{"formula": "pristine TiN(100)", "case": "intact adsorbed trimethyl(pyrrolidino)silane, coverage = 0.86/nm2", "xc": "r2SCAN on r2SCAN+rVV10 geometries", "work function with the adsorbate [eV]": 2.01}
{"formula": "gaseous Sn(OH)(acac)", "case": "name: (acetylacetonato)(hydroxo)tin", "xc": "B2GP-PLYP-D3(BJ)//ωB97X-D3(BJ)", "remark": "not checked against measurements", "vertical ionization energy [eV]": 9.02, "adiabatic ionization energy [eV]": 8.17, "vertical electron affinity [eV]": 0.06, "adiabatic electron affinity [eV]": 0.49, "anion vertical detachment energy [eV]": 0.86}
{"formula": "gaseous Pt(CO)2(CNMe)", "case": "name: dicarbonyl(methyl isocyanide)platinum", "xc": "ωB97M-V//ωB97X-D3(BJ)", "remark": "not checked against measurements", "vertical ionization energy [eV]": 8.18, "adiabatic ionization energy [eV]": 7.32, "vertical electron affinity [eV]": 0.26, "adiabatic electron affinity [eV]": 0.62, "anion vertical detachment energy [eV]": 1.20}
{"formula": "amorphous SiO₂ surface with an OH density of 4.1 nm⁻²", "case": "reaction O-H* + GeCl4 → O-GeCl3* + HCl, 1.45 nm² supercell, gas pressure 10 Pa", "xc": "transition-state theory on rev-vdW-DF2//r2SCAN+rVV10", "remark": "this method missed its lab check on sticking probabilities; a higher saddle may lie on the way; one patch of a glass that a learned potential made; the adsorbed and transition states count from slightly different forms of the surface; the slab has a lower form", "Arrhenius activation energy of the reaction from the adsorbed state (250 °C) [eV]": 0.92, "log10 of the rate constant of the reaction from the adsorbed state in s⁻¹ (250 °C)": 2.6}
{"formula": "Al_ads on Al-terminated D0_22-Al₃Nb(001)", "case": "most stable termination, unreconstructed", "xc": "r²SCAN", "remark": "not checked against measurements; this ideal face wouldn't be stable in equilibrium", "Vineyard attempt frequency [THz]": 1.8, "magnitude of the saddle's imaginary frequency [THz]": 0.3}
{"formula": "Me-amd adsorbed on Ru(10-11)", "case": "Me-amd: N,N'-dimethylacetamidinate", "xc": "rev-vdW-DF2", "net Bader charge on the adsorbate [e]": -0.61, "work function change on adsorption (one adsorbate per 0.93 nm²) [eV]": -1.30, "highest harmonic wavenumber of the adsorbate [cm-1]": 3037}
{"formula": "In2O3 (Ia-3) with Hf on 3.12% of the In sites (9.5×10²⁰ cm⁻³)", "case": "periodic array of neutral dopants, site beside 6 O, at the undoped r2SCAN lattice, site symmetry 2, no spin-orbit coupling", "xc": "LAK on r2SCAN geometries", "remark": "not checked against measurements; another form is close in energy, and other methods may prefer it", "Fermi level above the conduction band edge [eV]": 1.137}
{"formula": "gaseous SnHEt2", "case": "name: diethylhydridotin", "xc": "ωB97M-V//ωB97X-D3(BJ)", "Sn 5p share of the extra electron's orbital in the relaxed anion [%]": 59, "Sn 5s share of the extra electron's orbital in the relaxed anion [%]": 19, "C 2p share of the extra electron's orbital in the relaxed anion [%]": 12, "H 1s share of the extra electron's orbital in the relaxed anion [%]": 6, "root-mean-square radius of the extra electron's orbital in the relaxed anion [Å]": 2.0}
{"formula": "gaseous SH(NEtMe)", "case": "name: (ethylmethylamido)hydridosulfur", "xc": "binary-encounter-Bethe (BEB) theory on Hartree-Fock orbitals with an ωB97M-V threshold", "remark": "not checked against measurements", "total electron-impact ionization cross section at 10 eV [Å²]": 0.213, "total electron-impact ionization cross section at 12 eV [Å²]": 0.823, "total electron-impact ionization cross section at 15 eV [Å²]": 2.08, "total electron-impact ionization cross section at 20 eV [Å²]": 5.08, "total electron-impact ionization cross section at 30 eV [Å²]": 9.59, "total electron-impact ionization cross section at 50 eV [Å²]": 13.3}
{"formula": "Cl-saturated Si(111) (one Cl bonded to each top Si atom) after 6.9 Cl per nm² has been adsorbed", "case": "surface unit cell of 1.15 nm²", "xc": "r2SCAN+rVV10", "remark": "a rebuilt layer, which a real surface needn't reach", "number of broken back bonds in the cell": 6}
{"formula": "monoclinic (P21/c) HfO₂ with Al on 6.25% of cation sites and F on 3.12% of anion sites", "case": "zero stress, one Hf₃₀Al₂O₆₂F₂ special quasirandom structure (SQS)", "xc": "r2SCAN+rVV10", "monoclinic angle [degrees]": 99.0, "volume per cation site [Å³]": 34.05}
{"formula": "bare monoclinic ZrO2(-111)", "case": "surface Zr atom (bonded to 5 O, and to 2 F of the adsorbate; 0.7 Å below the adsorbate-free surface's top heavy atom; one of 2 alike) beside reacted F2 (split into 2 × F (on Zr)), coverage 0.75 per nm²", "xc": "r2SCAN+rVV10", "remark": "other products may be lower", "shortest bond length Zr-O [Å]": 1.99, "longest bond length Zr-O [Å]": 2.22, "shortest bond length Zr-F (to the adsorbate) [Å]": 2.36, "longest bond length Zr-F (to the adsorbate) [Å]": 2.45}
{"formula": "NiSi (nickel monosilicide)", "sg": "#62", "case": "vacancy-mediated migration of Li, substitutional on the Si site, paired with a Si vacancy, b < a < c setting", "xc": "RPBE on r2SCAN geometries", "remark": "not checked against measurements; activation energies built on it missed their lab check", "migration barrier (along [010]) [eV]": 1.06, "upper bound on the migration barrier (in all three dimensions) [eV]": 1.40, "top of the highest hop in which the guest moves (above the lowest guest-vacancy pair) [eV]": 0.30}
{"formula": "gas-phase dissociation GeH2(NMe3) → GeH(NMe3) + H", "xc": "r2SCAN-D4//ωB97X-D3(BJ)", "remark": "not checked against measurements", "bond dissociation energy at 0 K [eV]": 2.94}
{"formula": "bare Mo(110)", "case": "C atom (bonded to O and 2 C, and to Mo of the surface) of intact adsorbed acetylacetone (enol), coverage 0.89 per nm²", "xc": "PBEsol ΔSCF on r2SCAN+rVV10 geometries", "remark": "its lab check passed, but had no case like this", "core-level C 1s binding energy (from the Fermi level, calibrated to one measured line) [eV]": 286.06}
{"formula": "porous carbon-doped oxide (SiCOH) with a methyl-to-silicon ratio of 2:3 (Si₂₇C₁₈O₄₅H₅₄ supercell)", "case": "one HF molecule, guest in the most stable position of one cell, its centre 2.65 Å from the nearest atom of the empty glass, nearest guest–host pair H–O at 1.66 Å", "xc": "PBE0-D3(BJ) on r2SCAN+rVV10 geometries", "remark": "not checked against measurements; the glass is a bond-switching model", "solution energy (from the free gas, negative if bound) [eV]": -0.47}
{"formula": "breaking of the Ge-Si bond in a cluster model of SiGe, GeH(OH)₂-SiH₃, on reaction with OH⁻ in the aqueous phase", "case": "extra explicit waters: 3, etchant: 1 M, mechanism: associative", "xc": "r2SCAN-D4/SMD//B3LYP-D4", "remark": "this method missed its lab check", "Gibbs energy of the reactant complex relative to the separated reactants (25 °C) [kJ/mol]": 6.2, "Gibbs energy of the first transition state relative to the separated reactants (Ge-O forms and H transfer, 25 °C) [kJ/mol]": 21.3, "Gibbs energy of the first intermediate relative to the separated reactants (adduct, 25 °C) [kJ/mol]": 18.8, "Gibbs energy of the second transition state relative to the separated reactants (Ge-Si breaks, 25 °C) [kJ/mol]": 78.9, "Gibbs energy of the second intermediate relative to the separated reactants (with the bond broken and a new group on the center, 25 °C) [kJ/mol]": 64.8, "Gibbs energy of the third transition state relative to the separated reactants (H transfer, 25 °C) [kJ/mol]": 63.9}
{"formula": "amorphous InGaZnO_x (In/Ga/Zn molar ratio 10/1/1)", "case": "In atom (bonded to 4 O; 3.94 Å from the defect) at an O vacancy (charge +2; the missing O was bonded to 3 In and 1 Zn; nearest metals Zn at 2.1 Å, In at 2.2 Å, In at 2.3 Å, In at 2.3 Å and Ga at 3.4 Å)", "xc": "HSE06 on r2SCAN geometries", "remark": "such values missed their lab check, which had only other elements; a learned potential made the glass", "quadrupole coupling C_Q of ¹¹⁵In [MHz]": -324}
{"formula": "amorphous InGaZnO_x (In/Ga/Zn molar ratio 3/2/1)", "case": "O atom (bonded to 2 In and 1 Ga; to 2 In and 2 Ga without the defect; 2.56 Å from the defect) at an O vacancy (charge +2; the missing O was bonded to 4 In; nearest metals In at 2.4 Å, In at 2.6 Å, In at 2.6 Å, In at 2.7 Å and Ga at 3.8 Å)", "xc": "r²SCAN", "remark": "not checked against measurements; a learned potential made the glass; without the cell's charged background, about 0.2 eV higher per unit of positive charge; with the core hole its sign may differ", "initial-state O 1s binding-energy shift (relative to its element's mean in the defect-free film) [eV]": 0.29, "initial-state O 1s binding-energy shift (relative to the same atom without the defect) [eV]": 0.10}
{"formula": "gaseous IrOF2⁺", "case": "singlet, cation of: difluorooxoiridium", "xc": "ωB97X-D3(BJ)", "harmonic wavenumber (mode 1 of 6 in ascending order) [cm-1]": 162, "harmonic wavenumber (mode 2 of 6 in ascending order) [cm-1]": 187, "harmonic wavenumber (mode 3 of 6 in ascending order) [cm-1]": 216, "harmonic wavenumber (mode 4 of 6 in ascending order) [cm-1]": 743, "harmonic wavenumber (mode 5 of 6 in ascending order) [cm-1]": 781, "harmonic wavenumber (mode 6 of 6 in ascending order) [cm-1]": 1214}
{"formula": "HfCp2Cl2 adsorbed on diamond(100)-(2×1), with one H on each dimer atom", "case": "coverage 0.99 per nm², intact", "xc": "RPBE-D3//r2SCAN+rVV10", "remark": "not checked against measurements", "adsorption energy (negative if bound) [eV]": -0.61}
{"formula": "borophosphosilicate glass with a 3:2:14 molar ratio of boron to phosphorus to silicon (model composition Si₂₈B₆P₄O₇₅)", "case": "reaction P=O + HF → P(F)-OH of one molecule with one P=O bond, lowest value found among bonds of this type", "xc": "r2SCAN on r2SCAN+rVV10 geometries", "remark": "barely checked against measurements; the glass is a bond-switching model; probably about 0.2 eV too low, to judge by coupled cluster on molecules", "transition-state energy (relative to the free gas and the empty glass) [eV]": 0.14}
{"formula": "Sn-substituted Si₃Ge (P-4m2, 1.56% of Ge atoms replaced, dopant density 1.9×10²⁰ cm⁻³)", "case": "non-SOC calculation, ordered alloy host at its undoped r2SCAN lattice constants, periodic neutral impurity array", "xc": "LAK on r2SCAN geometries", "remark": "not checked against measurements", "number of free carriers per dopant in the host's bands": 0.00}
{"formula": "Si0.5Ge0.5(100)-(2×1), with one H on each dimer atom", "case": "C atom (in CH3O2; bonded to 2 H and 2 O) of reacted HCOOH (turned into CH3O2 (with H from the slab, on Si)), coverage 0.82 per nm²", "xc": "HSE06 ΔSCF on r2SCAN+rVV10 geometries", "remark": "not checked against measurements; one random arrangement of the alloy; other products may be lower", "core-level C 1s binding-energy shift (relative to C bonded to H and 2 O in gaseous HCOOH) [eV]": -3.37}